Calculated properties

PBE+SOC predicts that SnSi2Ge3 (space group P3m1, #156) (+1.6% [1-100] uniaxial strain) has a computed band gap E_g of 0.00 eV.

PBE predicts that Na3YCl6 (sodium yttrium chloride) (space group Fm-3m, #225) has a computed band gap E_g of 3.91 eV.

HSE06 predicts that ZrNbO4 (space group C2/m, #12) has a computed band gap E_g of 0.00 eV.

HSE06@PBE gives CdHgS2 (space group P-6m2, #187) a computed band gap E_g of 0.99 eV.